optB86b-vdW on r2SCAN geometries predicts that Ru migration by the vacancy mechanism in VN [P-6m2] (on N's site, paired with a vacancy of N) (remark: not checked against measurements; the host rearranges differently round the pair and the lone vacancy) has a solute-vacancy binding energy (positive if they attract) of 1.54 eV.
RPBE//r2SCAN+rVV10 gives the reaction Br(g) → Br(surface) on initially clean Cu(110) after adsorption of 8.4 Br atoms per nm² (0.72 nm² surface cell) (remark: r2SCAN+rVV10 missed its lab check) a mean reaction energy (from zero up to this coverage) of -2.30 eV.
PBE0-D3(BJ) on r2SCAN+rVV10 geometries predicts that one N2 molecule in Si$_{3}$N$_{4}$ in non-crystalline form (at the minimum-energy site of one simulation cell, centre 2.43 Å from the closest atom of the guest-free glass, closest contact N···Si = 2.16 Å) (remark: not checked against measurements; a learned potential made the glass; for the intact gas, which may also react with the glass) has a solution energy (from the free gas, negative if bound) of 1.21 eV.
PBEsol ΔSCF on r2SCAN+rVV10 geometries gives an F atom (in F5Mo; bonded to Mo; one of 5 alike) of reacted MoF6 (split into CH3F5Mo (with CH3 from the slab, with no bond to the surface) and F (on Si)) on amorphous SiO2 with 2.1 OSiMe3 and 2.1 OH per nm² (coverage 0.69 per nm²) (remark: not checked against measurements; one small patch, and a learned potential made the glass; the surface is metastable, as it has a lower form; other products may be lower; less sure, as electrons probably drifted into a level that the hole pulls down) a core-level F 1s binding-energy shift (relative to F bonded to Mo in gaseous MoF6) of -2.46 eV.
HSE06 predicts that La,Ta-codoped polar orthorhombic ZrO$_{2}$ (Pca2₁) with 6.25% La and 6.25% Ta on the cation sites (no applied stress, random alloy modelled by one Zr$_{28}$La$_{2}$Ta$_{2}$O$_{64}$ SQS, single-domain, axis convention: 1 the longest axis, 3 parallel to P on the fluorite-referenced branch) (remark: not checked against measurements) has a piezoelectric constant e33 of -1.59 C/m², a piezoelectric constant e31 of -2.40 C/m², a piezoelectric constant e32 of -1.78 C/m², a piezoelectric constant e15 of -0.37 C/m² and a piezoelectric constant e24 of 0.67 C/m².
r2SCAN+rVV10 on r2SCAN geometries predicts that cleavage on the (01-12) plane of AlN [P63mc] (wurtzite structure, a corrugated cut whose sides interlock by 0.61 Å, with N outermost on both sides) (remark: not checked against measurements; this cut was chosen for its relaxed work, and a flat one may break fewer bonds) has a peak traction (in rigid separation, estimated at r2SCAN's peak opening) of 62.0 GPa.
optB88-vdW//r2SCAN+rVV10 predicts that an inhibitor layer of 3-hexyne (bound by hexyne → C6H9* + ½ H2) on bare Mo(110) (1.54 nm² cell) (remark: r2SCAN+rVV10 missed its lab check on layers' densities and losses) has a reaction energy per added molecule (from 0 to 0.7 per nm²) of -3.39 eV, a reaction energy per added molecule (from 0.7 to 1.3 per nm²) of -3.41 eV, a reaction energy per added molecule (from 1.3 to 2 per nm²) of -3.25 eV, a reaction energy per added molecule (from 2 to 2.6 per nm²) of -3.19 eV, a reaction energy per added molecule (from 2.6 to 3.3 per nm²) of -1.59 eV and a reaction energy per added molecule (from 3.3 to 3.9 per nm²) of -1.01 eV.
DD-r2SCAN gives cobalt at the hafnium position in monoclinic hafnium oxide [P2$_{1}$/c] (μ$_{tot}$(q = 0) = 5 μB, μ$_{tot}$(q = -1) = 4 μB) (remark: the same atoms are lower as another defect; the host also self-traps holes; from an extrapolated curve; such barriers missed their lab check, and real ones can be far lower) a classical capture barrier from the configuration-coordinate curves (hole capture at charge -1) of 0.00 eV and a Marcus capture barrier (hole capture at charge -1) of 0.00 eV.
HSE06 predicts that a gallium–indium defect pair ($\mathrm{Ga_{Si}}$–$\mathrm{In_{Si}}$) in silicon (Si) (charge -1, spin 1/2, about C3v symmetry, nucleus: Si with 4 Si at 2.35 to 2.36 Å, 3.65 Å from the atom with the most spin, mean of 3 alike) has a net spin on the atom (in its Voronoi cell) of 0.031 electrons, a net s spin on the atom (in its PAW sphere) of 0.003 electrons, a net p spin on the atom (in its PAW sphere) of 0.011 electrons and a net d spin on the atom (in its PAW sphere) of 0.001 electrons.
CCSD(T) with measured sublimation enthalpies predicts that the reaction RuO4(g) + 4 CH3CH2OH(g) → Ru(s) + 4 CH3CHO(g) + 4 H2O(g) has a reaction enthalpy at 298 K of -5.03 eV.
r²SCAN predicts that silicon at the beryllium position in wurtzite beryllium oxide has a distance from the Si atom to its nearest neighbour, O (charge -3) of 1.88 Å, a displacement of the Si atom from the lattice site (charge -3) of 0.57 Å, a distance from the Si atom to its nearest neighbour, O (charge -4) of 1.82 Å and a displacement of the Si atom from the lattice site (charge -4) of 0.48 Å.
HSE06 gives a Si monovacancy in the vicinity of the Si$_{0.75}$Ge$_{0.25}$(110)/SiO$_{2}$ interface with Si$_{0.75}$Ge$_{0.25}$ biaxially strained to the Si lattice parameter (4.5 angstroms inside the Si$_{0.75}$Ge$_{0.25}$ from interface 2, at a site with 1 Ge and 3 Si bonds) (remark: one site in one model) a net spin moment (charge state +1) of 1 μB, a shortest distance across the vacancy, Si-Ge (charge state +1) of 2.83 Å and a largest Hirshfeld spin of one atom, on Si (charge state +1) of 0.55 μB.
r2SCAN on HSE06 geometries gives an oxygen divacancy ($\mathrm{V_{O}}$–$\mathrm{V_{O}}$) in monoclinic zirconia [P2$_{1}$/c] (charge -1, spin 1/2, on the O site with 4 Zr at a mean 2.21 Å and the O site with 4 Zr at a mean 2.21 Å, about Ci symmetry, nucleus: Zr with 6 O at 2.05 to 2.26 Å, 3.46 Å from the atom with the most spin, mean of 2 alike) (remark: hardly checked against measurements for such a metal; the orbital term is left out, and may be large; the isotropic part lacks core polarization; in a test radical the isotropic part was over 25% off the all-electron value) an axial ⁹¹Zr hyperfine coupling b (A∥ = a + 2b) of -1.29 MHz.
HSE06 gives cadmium at the gallium position in gallium nitride (GaN) (remark: a further charge may be stable; not checked against measurements) a highest stable charge of 0.00 e and a lowest stable charge of -1 e.
HSE06 on r2SCAN geometries gives a Ga atom (bonded to 4 O at 1.83 to 1.93 Å) in reduced-density amorphous InGaZnO$_{4}$ (ρ = 4.75 g cm⁻³) (non-defective cell, melt-quench realization 3) (remark: such values missed their lab check; a learned potential made the glass; the sign means little, as η is near 1) a quadrupole coupling C_Q of ⁷¹Ga of 23.4 MHz.
TASK gives a Si vacancy near the interface of coherently strained Si$_{0.5}$Ge$_{0.5}$ on a Si(001) substrate (7.7 angstroms inside the Si$_{0.5}$Ge$_{0.5}$ from interface 1, at a site with 2 Ge and 2 Si bonds) (remark: one site in one model; shallow levels aren't counted) a stable charge with the Fermi level at the VBM of Si0.5Ge0.5 of 0.00 e and a stable charge with the Fermi level at the CBM of Si0.5Ge0.5 of -2 e.